{"formula": "Ga1 S4 Sc1 Zn1(001) surface", "sg": "No. 82", "xc": "DFT (r2SCAN)", "γ_surf [J m⁻²]": 0.53}
{"formula": "Ge5 La1", "sg": "No. 71", "xc": "DFT (PBEsol)", "bulk modulus B [GPa]": 77}
{"formula": "Nb2 O6 Ti1 V2(310) surface", "sg": "No. 63", "xc": "r2SCAN+U", "IP [eV]": 3.53}
{"formula": "O7 Ru2 Sr2", "sg": "No. 36", "xc": "hybrid DFT (HSE06)", "calculated band gap [eV]": 1.94}
{"formula": "B2 C2 Pr1", "sg": "No. 127", "xc": "DFT (r2SCAN)", "remark": "4f moments left out", "magnetic moment [μB/atom]": 0.00}
{"formula": "K2 Mn1 O7 V2", "sg": "No. 15", "xc": "r2SCAN+rVV10", "cutoff MFP giving half of the total lattice thermal conductivity at 300 K by the BTE with the r2SCAN meta-GGA [nm]": 3.2, "relative weight of four-phonon processes in the scattering of heat-conducting phonons at 300 K (r2SCAN Boltzmann transport) [%]": 29.4}
{"formula": "Mn4 O8 Tl1", "sg": "No. 8", "xc": "DFT (r2SCAN)", "remark": "the magnetic order is undecided", "magnetic moment [μB/atom]": 0.08}
{"formula": "InGa3BiSb3", "sg": "R3m", "xc": "DFT (r2SCAN)", "shear modulus μ [GPa]": 28, "Young's modulus of elasticity [GPa]": 70}
{"formula": "Ba1 O3 Pd2", "sg": "No. 141", "case": "temperature: 900, bands: hse06, carriers: electrons, doping: 19", "xc": "perturbation theory (r2SCAN)", "ε∞ (AMSET input)": 6.5}
{"formula": "CaRe4B4", "sg": "P42/n", "xc": "DFT (PBEsol)", "mass density [g cm⁻³]": 12.08, "decomposition energy (negative if stable) [meV per atom]": 30, "DOS at EF [per eV per atom]": 0.45}
{"formula": "LaTa7O19 (lanthanum heptatantalate)", "sg": "No. 1", "xc": "hybrid DFT (HSE06)", "formation energy from the elements [eV per atom]": -3.03}
{"formula": "SrCu4As3", "sg": "P4/mmm", "xc": "DFT (r2SCAN)", "mass density [g cm⁻³]": 6.80, "decomposition energy (negative if stable) [meV per atom]": 14, "atomization energy per atom [eV per atom]": 3.62, "DOS at EF [per eV per atom]": 0.31}